Simulation summary

FePaTcO6 (P-31c); r2SCAN+U; effective DOS Nv (T = 300 K) 4.2e+20 per cm³; ΔE to next VB (same spin) 0.00 eV; depth of the opposite-spin valence-band top below the VBM 1.13 eV